Formula & Case & Method & Remark & Arsenic-75 quadrupolar coupling constant C$_Q$ [MHz] & net unpaired spin inside the atomic Voronoi polyhedron [electrons] \\
\hline
zinc-blende GaAs & pair made of substitutional Si on the As site and a vacancy on the Ga sublattice (Si$_{As}$–V$_{Ga}$), charge -1, spin 1/2, about Cs symmetry, nucleus: As with 4 Ga at 2.45 to 2.47 Å, 4.0 Å from the atom with the most spin & r²SCAN on HSE06 geometries & this charge is never the stable one & 15.0 & 0.040 \\